Computed values

Compound & Symmetry & Case & Theory & Remark & Result \\
\hline
La$_2$O$_3$ glass & - & reaction La-O + H2 → La-H + H-O of one molecule with one La-O bond, for one 2.44 Å bond chosen for a low-energy transition state, attacked La bonded to 6 O, leaving O bonded to 4 La at 90°, 119° and 137° to that bond & rev-vdW-DF2 on r2SCAN+rVV10 geometries & barely checked against measurements; a learned potential made the glass; probably about 0.2 eV too low, to judge by coupled cluster on molecules; the search is unsure in glasses with a metal; the attacked bond doesn't fully break & transition-state energy relative to the gas-phase molecule and pristine glass 0.18 eV; barrier height from the molecule's lowest-energy configuration adjacent to the bond 0.12 eV \\
NbSi$_2$ (niobium disilicide) & #180 & Zn$_{Nb}$ defect, rich limits from the elemental reference phases or the onset of spontaneous vacancy formation, neglecting secondary compound phases & PBEsol on r2SCAN geometries & not checked against measurements & dissolution energy of Zn from bulk Zn (Nb-rich) 3.67 eV; dissolution energy of Zn from bulk Zn (Si-rich) 1.70 eV \\
p(2×2) asymmetric-dimer reconstruction of clean Si(100) & - & N atom (in C6H18N3Ti; bonded to 2 C and Ti; one of 2 alike) of the adsorbed product of the step Ti(NMe2)4 → Ti(NMe2)3* + NMe2*, adsorbate coverage of 0.85 per nm² & HSE06 ΔSCF on r2SCAN+rVV10 geometries & its lab check passed, but had no case like this; the product may have lower forms & N 1s core ionization energy (relative to the vacuum level of the surface with no adsorbate, calibrated using one experimental peak) 403.49 eV \\
AlN (aluminum nitride) & - & v$_{N}$–Ge$_{Al}$ center, charge -1, spin 1/2, about Cs symmetry, nucleus: N with 4 Al at 1.86 to 1.92 Å, 3.57 Å from the atom with the most spin, mean of 2 alike & DFT-HSE06 & this charge is never the stable one & ¹⁴N principal hyperfine coupling constant (smallest in magnitude) 21.3 MHz; intermediate-magnitude principal value of the ¹⁴N hyperfine tensor 21.4 MHz; principal ¹⁴N hyperfine coupling constant of largest magnitude 29.7 MHz; core-polarization contribution to the ¹⁴N isotropic hyperfine coupling constant -2.34 MHz \\
α-cristobalite SiO2(101) with 4.9 single silanols per nm² & - & band of the antisymmetric C-H stretch of CH3 bonded to N (the higher in wavenumber of 2 such; 5 modes per cell) at the reacting site after the step O-H* + Mo(NMe2)4 → O-Mo(NMe2)3* + HNMe2, 1.6 nm² cell & DFT-PBEsol & not checked against measurements; the product may have lower forms; rough, from few k-points & total in-plane IR intensity per cell (both components added) 57 km/mol \\
Si-site Al substitution at the coincidence interface joining tetragonal MoSi$_2$(110) to Ru(0001) & - & solute coverage 1 atom per 1.24 nm², 7:19 coincidence cell, 4.2° rotation, Ru strained 1.6% and 1.3% & RPBE & not checked against measurements; an idealized interface, with no sites tried inside the Ru & lowest segregation energy, referenced to a substitutional site in bulk MoSi$_2$ (negative values favour segregation) -0.11 eV \\
m-hafnia & - & Ta$_{Hf}$–Ba$_{Hf}$ center, charge -2, spin 1/2, about C1 symmetry, nucleus: Hf with 7 O at 2.04 to 2.24 Å, 4.02 Å from the atom with the most spin & DFT-HSE06 & hardly checked against measurements for such a metal; the isotropic part lacks core polarization & A$_{iso}$(¹⁷⁷Hf) 5.61 MHz; ¹⁷⁷Hf anisotropic hyperfine parameter b (A∥ = a + 2b) 0.45 MHz \\
Ge(111) surface with H termination & - & reaction Si2Cl6(g) + H* → SiCl3* + SiHCl3(g) (exchange with a surface group; the two bonds swap partners) at a surface Ge atom, 1.25 nm² supercell & HSE06-D3(BJ)//r2SCAN+rVV10 & not checked against measurements & adsorption energy before reaction (negative if bound) -0.51 eV; reaction energy ΔE, separated reactants → separated products -0.80 eV; energy of the adsorbed products relative to the separated reactants, before desorption -1.25 eV; ΔE$_{des}$ of the gaseous product 0.45 eV \\
Ru & Fm-3m & under a constant hydrostatic pressure of 8 GPa, in tension along [111], other stresses relaxed, stress and strain counted from the hydrostatic state & DFT-r2SCAN & past the first instability in r2SCAN & volume change at 20% tensile strain 13.4 %; volume change at 22.5% tensile strain 15.0 %; volume change at 25% tensile strain 16.6 % \\
ordered Mg$_{0.25}$Zn$_{0.75}$Se & #215 & Zr$_{Zn}$ defect, ordered alloy, chemical potentials referenced to the elemental phases & DFT-HSE06 & a hybrid suits this metal reservoir poorly; not checked against measurements & E$_{form}$ (E$_F$ at midgap) -0.05 eV; q minimizing the formation energy E$_f$(q) at E$_F$ = E$_g$/2 above the VBM 2 e; energy of formation for net charge +2 with the electron chemical potential at the VBM -2.69 eV; energy of formation for net charge +1 with the electron chemical potential at the VBM -1.29 eV; energy of formation for net charge 0 with the electron chemical potential at the VBM 1.17 eV \\
amorphous oxide of In and Zn in the atomic ratio 5:1 & - & O atom (bonded to 3 In; to 4 In without the defect; 1.44 Å from the defect) at an O vacancy (charge +2; the missing O was bonded to 4 In; nearest metals In at 2.2 Å, In at 2.2 Å, In at 2.4 Å, In at 2.4 Å and In at 3.0 Å) & DFT-r2SCAN & such values missed their lab check; a learned potential made the glass & ¹⁷O quadrupole coupling constant (C_Q) -3.27 MHz; quadrupolar asymmetry parameter η$_Q$ 0.50 \\
GaN (gallium(III) nitride) & - & Ga$_{i}$–P$_{N}$ center, overall spin moment 0 μB when the defect charge is +3, 1 μB when it is +2, metastable arrangement when it is +3 & DFT-r2SCAN & one charge is never the lowest (negative U); such values missed their lab check & emission FWHM at 0 K for electron capture in charge state +3 0.32 eV; emission FWHM at 0 K for hole capture in charge state +2 0.35 eV \\
amorphous In-Ga-Zn oxide (In:Ga:Zn = 1:4:1) & - & O atom (bonded to 1 In and 2 Ga; 3.32 Å from the defect) at interstitial H (charge +1; as a hydroxyl; nearest metals Ga at 2.4 Å, Zn at 2.5 Å, Ga at 3.1 Å, Ga at 3.2 Å and Ga at 3.3 Å) & HSE06 on r2SCAN geometries & such values missed their lab check; a learned potential made the glass; includes a lasting rearrangement of the glass & ¹⁷O quadrupole coupling constant (C_Q) 5.18 MHz \\
gas-phase protolysis Ta(N(CH$_3$)$_2$)5 + H$_2$O$_2$ → Ta(N(CH$_3$)$_2$)4(OOH) + HN(CH$_3$)$_2$ & - & - & PBE0-D3(BJ)//ωB97X-D3(BJ) & the same calculation in ωB97M-V missed its lab check on transition metals' reaction enthalpies & enthalpy change of the reaction at 298 K -69.4 kJ mol⁻¹ \\
Si dangling bond (backed by three C) with N in place of the Si near the interface of SiO2 on the polar faces of 4H-SiC (model 3) & - & 0.7 Å from the SiO$_2$/4H-SiC(0001) Si-face interface (interface 1), on the 4H-SiC side & DFT-r2SCAN & one site in one model; shallow levels aren't counted & stable charge state q at E$_F$ = E$_V$ (4H-SiC) 1 e; stable defect charge in the n-type limit (E$_F$ = E$_{CBM}$) of 4H-SiC 0.00 e \\
monoclinic zirconium dioxide & - & Cl$_{O}$–C$_{O}$ center, charge 0, spin 1/2, on the O site with 4 Zr at a mean 2.21 Å and the O site with 3 Zr at a mean 2.09 Å, about C1 symmetry, nucleus: O with 3 Zr at 2.04 to 2.18 Å, 4.27 Å from the atom with the most spin & PBEsol on HSE06 geometries & this charge is never the stable one; the sign means little, as η is near 1 & ¹⁷O quadrupolar coupling constant C$_Q$ 0.35 MHz \\